r2SCAN run on Cu (Fm-3m), Br trapped at a vacancy, Br next to 12 Cu finished: Br LVM energy (lowest of 3 modes, fixed host) = 13 meV, Br LVM energy (middle of 3 modes, fixed host) = 13 meV, highest vibrational mode energy ħω of Br (host atoms fixed) = 13 meV